Computed values

HfNiGe [Pnma], (100) surface, 6.4 Å film by PET-OMat-S (machine-learned potential) → surface energy per unit area 2.05 J m-2
triclinic Ta-Mo-W compound Ta$_{12}$MoW$_5$ [P-1, no. 2], far pair by DFT (PBEsol) → electronic DOS in a window of about ±0.4 eV centered on the Fermi energy 0.909 states/eV per atom, defect pairing energy (negative when pairing is favourable) -0.003 eV
trigonal tantalum tungsten molybdenum nitride Ta$_2$WMo$_5$N$_8$ [P3m1, no. 156] by r2SCAN+SOC → electronic DOS in a window of about ±0.4 eV centered on the Fermi energy 0.346 states/eV per atom
Sr4HfCoO8 [Cmmm], neutral Sr vacancy (site 2 of 2), 28-atom cell, from the pure elements by DFT (PBEsol) → energy of formation 7.60 eV